Simulation summary

formula	case	method	remark	energy of the proposed path's top relative to the gas-phase reactant [eV]
reaction Pt(CH3)2(CO)2* → Pt(CH3)2(CO)* + CO* on Si-terminated PtSi(011) (axes b < a < c) precovered with 5.7 I per nm²	periodic surface cell of 1.58 square nanometres	rev-vdW-DF2	this method missed its lab check on clean surfaces' barriers; the barrier may be too high, as the path starts above the reactants' lowest state; no saddle was found on the path	0.50
splitting of SiH3CH3* into CH3* and SiH3* on the silicon-terminated (111) face of CoSi2 already carrying 9.9 adsorbed chlorine atoms per square nanometer	periodic surface cell of 1.12 square nanometres	optB88-vdW//rev-vdW-DF2	the same calculation in rev-vdW-DF2 missed its lab check on clean surfaces' barriers; the layer has a lower arrangement that the search missed; the surface itself rearranges; may include a further rebuilding of the surface; no saddle, and the path may rise further	3.14